Compound	Case	Functional	Remark	Log10 of the desorption rate constant in s⁻¹ (200 °C)	Log10 of the desorption rate constant in s⁻¹ (300 °C)	Log10 of the desorption rate constant in s⁻¹ (400 °C)
Al(N(CH3)2)Cl2 adsorbed on Al/Cu-terminated θ-CuAl2(101)	-	detailed balance with unit sticking on optB88-vdW//rev-vdW-DF2	the same calculation in rev-vdW-DF2 missed its lab check on binding energies	-4.9	-1.0	1.7
Al(iPr-amd)(CH3)2 adsorbed on Co(0001)	iPr-amd: N,N'-diisopropylacetamidinate	detailed balance with unit sticking on rev-vdW-DF2	this method missed its lab check on binding energies; some starts fell apart, so it may be short-lived	7.4	9.4	10.7
OCHCHCO adsorbed on Rh(100)	-	detailed balance with unit sticking on optB88-vdW//rev-vdW-DF2	the same calculation in rev-vdW-DF2 missed its lab check on binding energies	-10.4	-5.2	-1.5
Al(EtCp) adsorbed on Al/Ru-terminated RuAl(110)	-	detailed balance with unit sticking on r2SCAN+rVV10//rev-vdW-DF2	the same calculation in rev-vdW-DF2 missed its lab check on binding energies; the slab's lower magnetic state isn't used	-21.3	-14.4	-9.7
cyclo[CH(SiH3)CHCHCHCH] adsorbed on Si-terminated HfSi(210) (axes b < c < a)	-	detailed balance with unit sticking on r2SCAN+rVV10//rev-vdW-DF2	the same calculation in rev-vdW-DF2 missed its lab check on binding energies	-3.2	0.6	3.2
Ir(MeCp)(cod) adsorbed on Ir(100)	cod: 1,5-cyclooctadiene	detailed balance with unit sticking on rev-vdW-DF2	this method missed its lab check on binding energies	0.1	3.2	5.3
cyclo[C(CO)CHCHCHCH] adsorbed on Pt(111)	-	detailed balance with unit sticking on rev-vdW-DF2	this method missed its lab check on binding energies	-14.5	-8.6	-4.4
HN(CH3)2 adsorbed on the NiSi (010) facet terminated by nickel and silicon (b axis shortest, c axis longest)	-	detailed balance with unit sticking on RPBE//rev-vdW-DF2	the same calculation in rev-vdW-DF2 missed its lab check on binding energies	12.4	13.2	13.7
TiCpCl3 adsorbed on Si/Ti-terminated Ti5Si3(0001)	-	detailed balance with unit sticking on rev-vdW-DF2	this method missed its lab check on binding energies; the program warned about an electronic state	-8.2	-3.6	-0.4
Hacac adsorbed on Al/Cu-terminated η2-CuAl(001) (axes b < c < a)	Hacac: acetylacetone (enol)	detailed balance with unit sticking on rev-vdW-DF2	this method missed its lab check on binding energies	-5.5	-1.1	1.9
NO adsorbed on the Al-terminated Ni2Al3(10-11) surface	-	detailed balance with unit sticking on RPBE//rev-vdW-DF2	the same calculation in rev-vdW-DF2 missed its lab check on binding energies	-17.4	-11.4	-7.2
adsorbed PF3 on the Mo–Si-terminated t-MoSi2(110) surface (t = tetragonal)	-	detailed balance with unit sticking on rev-vdW-DF2	this method missed its lab check on binding energies	-1.3	1.8	3.9
CoH(PF3)4 adsorbed on the Co/Si-terminated CoSi2(110) surface	-	detailed balance with unit sticking on r2SCAN+rVV10//rev-vdW-DF2	the same calculation in rev-vdW-DF2 missed its lab check on binding energies	11.3	12.4	13.0
CH3CHCH2 adsorbed on Sc/Si-terminated ScSi(010) (axes c < a < b)	-	detailed balance with unit sticking on optB88-vdW//rev-vdW-DF2	the same calculation in rev-vdW-DF2 missed its lab check on binding energies	7.9	9.5	10.6
Al(CH3CH(CH2)CH3)2(CH3O) adsorbed on Al-terminated D023-ZrAl3(110)	-	detailed balance with unit sticking on r2SCAN+rVV10//rev-vdW-DF2	the same calculation in rev-vdW-DF2 missed its lab check on binding energies; some starts fell apart, so it may be short-lived	-5.5	-1.1	1.9
HfF3 adsorbed on the Hf/N-terminated HfN(100) surface	-	detailed balance with unit sticking on rev-vdW-DF2	this method missed its lab check on binding energies	-19.8	-13.3	-8.7
Al(CH3CH(CH2)CH3)2(dmap) adsorbed on Al-terminated NiAl(100)	dmap: 1-dimethylamino-2-propoxide	detailed balance with unit sticking on r2SCAN+rVV10//rev-vdW-DF2	the same calculation in rev-vdW-DF2 missed its lab check on binding energies	-9.4	-4.3	-0.8
HF adsorbed on Si-terminated ZrSi2(021) (axes c < a < b)	-	detailed balance with unit sticking on rev-vdW-DF2	this method missed its lab check on binding energies	10.3	11.1	11.6
Ru(CO)5 adsorbed on Ru(0001)	-	detailed balance with unit sticking on rev-vdW-DF2	this method missed its lab check on binding energies; a ligand is bound by another atom than usual; some starts fell apart, so it may be short-lived	-28.8	-20.4	-14.5
SiH3N(C(CH3)(NCH(CH3)2))(CH(CH3)2) adsorbed on the Cu(111) surface	-	detailed balance with unit sticking on optB88-vdW//rev-vdW-DF2	the same calculation in rev-vdW-DF2 missed its lab check on binding energies; a lower, chelated state may have been missed	9.9	11.5	12.6